We ran HSE06 on r2SCAN+rVV10 geometries on a free-standing (101) film of 8 cation layers cut from polar orthorhombic (Pca21) Hf0.5Zr0.5O2 (polar axis c, Hf and Zr in alternate planes, with 1 × (OH⁻ added on the positive face and H⁺ added on the negative face) per 37 Å² cell) (remark: this method missed its lab check; sensitive to the arrangement of H; the k-mesh can miss a band edge) and found that its ionisation energy (from the bulk band edge, polarization's positive face) is 7.00 eV and its ionisation energy (from the bulk band edge, polarization's negative face) is 6.77 eV.